Simulation summary

Within r²SCAN, a Zn atom (neighbours O at 1.87, 1.91, 2.09 and 2.35 Å; H at 1.82 Å; nearest metal Ga at 3.08 Å; 1.82 Å from the defect) at interstitial H (charge 0; as H on metal; nearest metals Zn at 1.8 Å, Zn at 1.8 Å, Zn at 3.4 Å, Zn at 3.4 Å and Ga at 3.5 Å) in a-InGaZnO4 at a low density of 5.53 g/cm³ (remark: a learned potential made the glass; this form is never the stable one in HSE06) is found to have a net s spin on the atom (in its PAW sphere) of -0.011 electrons, a net p spin on the atom (in its PAW sphere) of 0.010 electrons and a net d spin on the atom (in its PAW sphere) of 0.064 electrons.